Calculated properties

[HSE06 ΔSCF on r2SCAN geometries] 4H-SiC (P6₃mc, no. 186), Pt at the Si position, 4H polytype, charge +2, on the Si site with 4 C at 1.89 to 1.90 Å, atom: Si with 4 C at 1.87 to 1.91 Å, 3.1 Å from the defect (remark: such values missed their lab check; the frozen core may make Si's shifts 10 to 20% too large): core-level Si 2p binding-energy shift (relative to the same site in the perfect crystal) = 0.81 eV, core-level Si 2p binding-energy shift (relative to the mean over Si's sites in the perfect crystal) = 0.83 eV
[r2SCAN ΔSCF on HSE06 geometries] a-SiO₂-coated a-InGaZnO₄ (model structure 2), Si atom (bonded to 3 O at 1.59 to 1.60 Å and 1 F at 1.61 Å; bonded to the added F; 3.4 Å into the amorphous SiO2 from the interface) at an O vacancy with added 2 F (charge 0; 1.8 Å into the amorphous SiO2 from the interface) in a stack (remark: atoms' shifts narrowly missed their lab check; one small model of the interface; the frozen core made Si's shifts 12% too large in test molecules): core-level Si 2p binding-energy shift (relative to the same atom without the defect) = 1.10 eV
[PBEsol ΔSCF on HSE06 geometries] SiO₂ on (11̄00)-oriented SiC (4H polytype), Si atom (bonded to 4 O at 1.58 to 1.80 Å; 2.6 Å from the defect's centre; 3.8 Å into the amorphous SiO2 from the interface) at an O vacancy (charge +2; 5.4 Å into the amorphous SiO2 from the interface) in a stack (remark: atoms' shifts narrowly missed their lab check; one small model of the interface; a final state kept from drawing electrons into an empty level; the frozen core made Si's shifts 12% too large in test molecules; includes this model's interface dipole): core-level Si 2p binding-energy shift (relative to the mean line inside the 4H-SiC without the defect) = 4.57 eV, initial-state part of the Si 2p shift (relative to the mean line inside the 4H-SiC without the defect) = 3.23 eV, final-state (screening) part of the Si 2p shift (relative to the mean line inside the 4H-SiC without the defect) = 1.34 eV
[r2SCAN ΔSCF on HSE06 geometries] SiO2 on Si(110), Si atom (bonded to 1 H at 1.70 Å and 4 Si at 2.34 to 2.52 Å; bonded to the added H; 7.0 Å into the Si from the interface) at interstitial H (charge -1; 8.4 Å into the Si from the interface) in a stack (remark: atoms' shifts narrowly missed their lab check; one small model of the interface; the frozen core made Si's shifts 12% too large in test molecules): core-level Si 2p binding-energy shift (relative to the same atom without the defect) = -0.48 eV
[PBEsol ΔSCF on r2SCAN geometries] zircon-type HfSiO₄, interstitial H neighboring the O vacancy, charge +1, atom: Si with 1 H at 1.52 Å and 3 O at 1.61 Å, 1.5 Å from the defect (remark: such values missed their lab check; the H fills the vacancy; the frozen core may make Si's shifts 10 to 20% too large): core-level Si 2p binding-energy shift (relative to the perfect crystal) = 0.40 eV
[PBEsol ΔSCF on HSE06 geometries] Si(001)–Si₄O₅N₂ interface, Si atom (bonded to 1 O at 1.62 Å, 1 F at 1.66 Å and 2 Si at 2.31 to 2.35 Å; bonded to the added F; 1.1 Å into the Si from the interface) at a regular Si-Si bond with added F (charge +1; 0.9 Å into the Si from the interface) in a stack (remark: atoms' shifts narrowly missed their lab check; one small model of the interface; the frozen core made Si's shifts 12% too large in test molecules): core-level Si 2p binding-energy shift (relative to the mean line inside the Si without the defect) = 2.26 eV, initial-state part of the Si 2p shift (relative to the mean line inside the Si without the defect) = 1.60 eV, final-state (screening) part of the Si 2p shift (relative to the mean line inside the Si without the defect) = 0.66 eV
[HSE06 ΔSCF] SiO₂ on Si₀.₅Ge₀.₅(001) pseudomorphic to Si, Si atom (bonded to 1 O at 1.67 Å, 1 Si at 2.38 Å and 1 Ge at 2.43 Å; 1.4 Å from the defect's centre; 0.6 Å into the Si0.5Ge0.5 from the interface) at an O vacancy (charge 0; 0.2 Å into the Si0.5Ge0.5 from the interface) in a stack (remark: atoms' shifts narrowly missed their lab check; one small model of the interface; the alloy is an ordered stand-in; the frozen core made Si's shifts 12% too large in test molecules): core-level Si 2p binding-energy shift (relative to the same atom without the defect) = -0.66 eV
[r2SCAN ΔSCF on HSE06 geometries] (001) silicon with HfO₂ over an interlayer of SiO₂, Si atom (bonded to 1 H at 1.50 Å, 2 O at 1.63 to 1.65 Å and 1 Si at 2.41 Å; bonded to the added H; 0.4 Å into the amorphous SiO2 from the Si/SiO2 interface at the channel's upper face) at interstitial H (charge -1; 1.4 Å into the amorphous SiO2 from the Si/SiO2 interface at the channel's upper face) in a stack (remark: atoms' shifts narrowly missed their lab check; one small model of the interface; the frozen core made Si's shifts 12% too large in test molecules): core-level Si 2p binding-energy shift (relative to the same atom without the defect) = -0.32 eV
[HSE06 ΔSCF] SiO₂ on (11̄00) GaN, Si atom (bonded to 3 O at 1.62 to 1.66 Å and 1 Si at 2.44 Å; 1.4 Å from the defect's centre; 5.7 Å into the amorphous SiO2 from the interface) at an O vacancy (charge 0; 5.5 Å into the amorphous SiO2 from the interface) in a stack (remark: atoms' shifts narrowly missed their lab check; one small model of the interface; the frozen core made Si's shifts 12% too large in test molecules): core-level Si 2p binding-energy shift (relative to the same atom without the defect) = -0.52 eV
[PBEsol ΔSCF on HSE06 geometries] epi-Si₀.₅Ge₀.₅ on (001) Si with no strain relaxation, Si atom (bonded to 3 Si at 2.33 to 2.35 Å and 1 Ge at 2.39 Å; 3.2 Å from the defect's centre; 6.3 Å into the Si0.5Ge0.5 from the interface) at interstitial H (charge +1; 8.3 Å into the Si0.5Ge0.5 from the interface) in a stack (remark: atoms' shifts narrowly missed their lab check; one small model of the interface; the frozen core made Si's shifts 12% too large in test molecules): core-level Si 2p binding-energy shift (relative to the same atom without the defect) = 0.28 eV, initial-state part of the Si 2p shift (relative to the same atom without the defect) = 0.29 eV, final-state (screening) part of the Si 2p shift (relative to the same atom without the defect) = -0.01 eV
[r2SCAN ΔSCF on HSE06 geometries] Si₃N₄/GaN structure with polar interfaces, Si atom (bonded to 4 N at 1.72 to 1.82 Å; 3.0 Å from the defect's centre; 4.1 Å into the amorphous Si3N4 from the interface at the Ga face (0001) of GaN) at an N vacancy (charge +3; 5.1 Å into the amorphous Si3N4 from the interface at the Ga face (0001) of GaN) in a stack (remark: atoms' shifts narrowly missed their lab check; one small model of the interface; includes a wider rearrangement of the stack; a lower structure may be missing; the frozen core made Si's shifts 12% too large in test molecules): core-level Si 2p binding-energy shift (relative to the same atom without the defect) = 1.55 eV
[r2SCAN ΔSCF on HSE06 geometries] a-Hf₀.₅Zr₀.₅O₂/a-SiO₂ stack, Si atom (bonded to 4 O at 1.57 to 1.73 Å; 2.1 Å from the defect's centre; 1.6 Å into the amorphous SiO2 from the interface) at an O vacancy (charge +2; 3.1 Å into the amorphous SiO2 from the interface) in a stack (remark: atoms' shifts narrowly missed their lab check; one small model of the interface; includes a wider rearrangement of the stack; the frozen core made Si's shifts 12% too large in test molecules): core-level Si 2p binding-energy shift (relative to the same atom without the defect) = 0.39 eV